crystal  method  remark  result
Pd_ad on free-standing ML 2H-WSe₂  rev-vdW-DF2  not checked against measurements  neutral-state formation energy with face-centred cubic palladium as the reference phase 2.05 eV
substitutional P on the S site in freestanding 2H-MoS₂ monolayer  r2SCAN+rVV10  a lower bound, as the guest's own compounds aren't counted; not checked against measurements  neutral-defect formation energy (molybdenum-rich, P from black phosphorus) 0.69 eV; neutral-defect formation energy (sulfur-rich, P from black phosphorus) 2.07 eV
F_ad on free-standing ML 2H-WS₂  rev-vdW-DF2  not checked against measurements  formation energy of the neutral defect relative to gas-phase F₂ -0.49 eV